First-principles data

rVV10 run on GeSb2Se2Te2, sheet, +1.5% uniaxial strain along a shortest lattice vector, other dimensions held (remark: doubtful) finished: ionization potential (IP) = 6.00 eV
r²SCAN+rVV10 run on PdPtNi2 in R-3m finished: theoretical bandgap = 0.00 eV
DFT (PBEsol) run on WTeSe, atomically thin sheet, in-plane strain: +2.25%, biaxial finished: ionization potential (IP) = 4.96 eV
MACE-MPA-0 (machine-learned potential) run on YTiO3 in Pm-3m finished: softest optical mode frequency at q = 0 (negative if unstable) = -137.5 cm-1
SevenNet-l3i5 (machine-learned potential) run on NaYSi2O6 in P4/mmm finished: formation energy from the elements = -2.67 eV atom⁻¹
DFT-LDA run on CrMnTe2 in P4/mmm finished: DOS near EF (about ±0.2 eV) = 0.743 states/eV per atom, average band velocity magnitude at EF = 5.023 10⁵ m/s, spin polarization near the Fermi level = -11.07 %, maximum site-projected spin moment = 3.582 μ_B
rev-vdW-DF2 run on MoPI in P-6m2 finished: mean atomic volume = 24.4 Å³/atom
HSE06@PBE run on LiH in Fm-3m finished: theoretical bandgap = 3.98 eV
rev-vdW-DF2 run on Sn3GeO4 in P21, -2% biaxial strain parallel to (010) finished: total energy per atom referenced to zero strain = 4.626 meV per atom, mean in-plane normal stress in the tension-positive convention = -1.832 GPa
HSE06@PBE run on Ba2ZrPbO6 in Fm-3m finished: theoretical bandgap = 3.62 eV
MACE-MPA-0 (machine-learned potential) run on CoAgAl2 in P4/mmm, -1% uniaxial strain along [001] finished: softest optical mode frequency at q = 0 (negative if unstable) = 86.18 cm-1
revTPSS run on Hf2Ta3C5 in R-3m, uniaxial ε_[1-100] = +1%, ε⊥ = 0 finished: DOS near EF (about ±0.2 eV) = 0.252 states/eV per atom
DFT-LDA run on CoIr in R-3m, lattice fixed to that of CoFe (remark: doubtful) finished: magnetic moment per atom = 0.36 μB/atom
DFT (PBE) run on InAlSb2 in R3m, +0.75% biaxial strain in the (0001) plane finished: me* = 0.03 m_0
PET-MAD-S 1.6 (machine-learned potential) run on YN in P-6m2 finished: formation energy from the elements = -1.52 eV atom⁻¹ [experiment: YN (cubic, Fm-3m): formation enthalpy = -299.2 kJ/mol (298 K)]
DFT (PBEsol) run on fluorite-type AuAl2 finished: DOS near EF (about ±0.2 eV) = 0.301 states/eV per atom, average band velocity magnitude at EF = 11.01 10⁵ m/s, isotropically averaged Drude plasma energy = 7.603 eV, ρ0λ averaged over transport directions = 10.20 10⁻¹⁶ Ω m²